According to HSE06 hybrid DFT, monoclinic PbGa$_2$HgCl$_4$ (C2/m, No. 12) has an effective mass of electrons of 0.42 m_0. According to DFT (PBEsol), monoclinic Cd$_2$Ag$_4$Si$_2$Se$_7$S (Pm, No. 6) has an effective mass of electrons of 0.09 m_0. At the r2SCAN meta-GGA level, rhombohedral BaNa$_4$P$_2$ (R-3m, No. 166) shows an effective mass of electrons of 0.18 m_0. According to r2SCAN+D3(BJ)-ATM, monoclinic Bi$_2$RbNaO$_4$ (C2, No. 5) has an effective mass of electrons of 0.59 m_0. According to HSE06 hybrid DFT, trigonal ZnKNaS$_2$ (P3m1, No. 156) has an effective mass of electrons of 0.19 m_0. According to DFT (PBEsol), monoclinic ScCuBaSe$_3$ (P2$_1$/m, No. 11) (remark: doubtful: the gap is so narrow that the bands may be inverted) has an effective mass of electrons of 0.50 m_0. At the vdW-DF3-opt2 level, Al7As5Sb2 (R3m) (remark: doubtful) shows an effective mass of electrons of 0.34 m_0. At the r2SCAN meta-GGA level, SnCd3Te4 (I-42m) (remark: doubtful) shows an effective mass of electrons of 0.26 m_0.